Compound & Case & Functional & Remark & Common logarithm of the fraction of sites occupied by the intact molecule at equilibrium at 250 °C, disregarding reactions \\
\hline
bare Ru(0001) slab & tetrakis(dimethylamido)hafnium adsorbed on a full inhibitor layer of 1-hexyne (bound by BuCCH → C6H9* + ½ H2; 6.3 per nm²), at a gas pressure of 10 Pa, in a 1.57 nm² simulation cell & transition-state theory on optB88-vdW//r2SCAN+rVV10 & not checked against measurements; with estimated vibrations & -8.3 \\
bare W(110) & HfCl4 adsorbed on a full inhibitor layer of 1-hexene (bound by BuCHCH2 → C6H11* + ½ H2; 3.4 per nm²), 1.48 nm² cell, gas at 10 Pa & transition-state theory on rev-vdW-DF2//r2SCAN+rVV10 & not checked against measurements; with estimated vibrations & -9.1 \\
SiOCH, modeled as methylated amorphous SiO2 with 2.8 Si-CH3 and 1.4 OH per nm² & butylamine adsorbed, at a gas pressure of 10 Pa, in a 1.45 nm² simulation cell & transition-state theory on rev-vdW-DF2//r2SCAN+rVV10 & not checked against measurements; one patch of a glass that a learned potential made; the slab may have a lower form & -4.5 \\
amorphous HfO2 with 6.7 OH per nm² & (cyclopentadienyl)tris(dimethylamido)hafnium adsorbed on a full inhibitor layer of hexafluoroacetylacetone (enol) (bound by Hhfac + OH* → C5HO2F6* + H2O; 2.5 per nm²), 1.19 nm² cell, gas at 10 Pa & transition-state theory on rev-vdW-DF2//r2SCAN+rVV10 & not checked against measurements; one patch of a glass that a learned potential made; with estimated vibrations & -10.3 \\